Compound  Symmetry  System  Functional  Remark  Result
SiC  P63mc, hexagonal  sulfur on the carbon sublattice at the C core of a basal 30° Shockley partial, 4H polytype, Burgers vector 1/3⟨1-100⟩, line along ⟨11-20⟩, glide plane (0001), core structure: glide set, with its core atoms paired along the line, one defect per 12.3 Å of line  r2SCAN meta-GGA  -  distance from S to its nearest atom (at the core, charge 0) 2.08 Å; Löwdin charge of S (at the core, charge 0) -0.10 e; distance of its best site from the core's centre (charge 0) 0.5 Å; excess Voronoi volume of its best site in the clean core (charge 0) -3.6 %
GaAs  F-43m  S on As's site at the As core of the Lomer edge dislocation, Burgers vector 1/2⟨110⟩, line along ⟨110⟩, glide plane (001), core structure: 5/7 ring, one defect per 16.0 Å of line  r2SCAN meta-GGA  the crystal between the cell's cores is strongly sheared  distance from S to its nearest atom (in the bulk, charge +1) 2.49 Å; Löwdin charge of S (in the bulk, charge +1) -0.10 e
Mo  Im-3m, cubic  S interstitial at the 1/2⟨111⟩ 71° mixed dislocation, 1/2⟨111⟩(110) slip system, dislocation line along ⟨111⟩, one defect every 8.1 Å along the dislocation  DFT (PBEsol)  -  distance from S to its nearest atom (in the bulk) 2.14 Å; Löwdin charge of S (in the bulk) 0.30 e
W  Im-3m, cubic  substitutional S on the W site at the 1/2⟨111⟩ edge dislocation, 1/2⟨111⟩(110) slip system, dislocation line along ⟨112⟩, one defect every 7.7 Å along the dislocation  DFT (PBEsol)  -  distance from S to its nearest atom (at the core) 2.35 Å; Löwdin charge of S (at the core) 0.12 e; distance of its best site from the core's centre 0.2 Å; excess Voronoi volume of its best site in the clean core -3.0 %
Rh  Fm-3m, cubic  sulfur replacing rhodium at the 60-degree (1/2)⟨110⟩ dislocation, 1/2⟨110⟩(111) slip system, dislocation line along ⟨110⟩, one defect every 8.0 Å along the dislocation  DFT (PBEsol)  -  distance from S to its nearest atom (at the core) 2.26 Å; Löwdin charge of S (at the core) 0.05 e; distance of its best site from the core's centre 3.0 Å; excess Voronoi volume of its best site in the clean core -2.5 %
Ti  P63/mmc, hexagonal  S interstitial at a prismatic ⟨a⟩ edge dislocation, b = 1/3⟨11-20⟩, ξ ∥ [0001], gliding on (1-100), periodic images of the defect 9.2 Å apart along the line  DFT (PBEsol)  -  distance from S to its nearest atom (at the core) 2.35 Å; Löwdin charge of S (at the core) -0.14 e; distance of its best site from the core's centre 1.8 Å; excess Voronoi volume of its best site in the clean core 3.4 %